First-principles data

Pt3Ag5 [Cmmm, orthorhombic]; r2SCAN meta-GGA; longest Pt bond length in the first coordination shell 2.897 Å
FePtPd3Ir3 [Pmm2, orthorhombic], spins parallel; PBEsol+SOC; average DOS within approximately ±0.4 eV of the Fermi level 1.152 states/eV per atom; highest spin moment of any atom 2.844 Bohr magnetons; maximum absolute local orbital moment 0.110 Bohr magnetons
La2RhGa4Ge2 [I4/mmm]; DFT (PBEsol); volume 21 Å3/atom
BeHgPbSe4 [Ama2]; MACE-MPA-0 (machine-learned potential); VRH shear modulus G 9.19 GPa; E_Hill 24.41 GPa; highest Gamma-point phonon wavenumber of the calculated cell 512.6 cm^-1; energy relative to the I-4 ordering 23.45 meV per atom; polycrystalline Poisson's ratio ν (Hill average) 0.328; aggregate compressional wave velocity VP 2.403 km s⁻¹
Sm3InO [Pm-3m]; MACE-MPA-0 (machine-learned potential); aggregate compressional wave velocity VP 4.134 km s⁻¹; speed of sound (shear waves, polycrystal) 2.360 km s⁻¹; Debye temperature derived from elastic moduli 271.0 K
zirconium silicon selenide [P4/nmm, tetragonal]; r2SCAN meta-GGA; frequency of the lowest Γ-point optical mode (negative values denote imaginary frequencies) 110.7 cm^-1
ruthenium(VIII) oxide [C2/c, monoclinic], at 1.5 GPa; r2SCAN+D3(BJ); calculated minimum direct band gap 2.579 eV
P [Pm-3m]; DFT-LDA; average DOS within approximately ±0.2 eV of the Fermi level 0.311 states/eV per atom; average vF 15.78 10⁵ m/s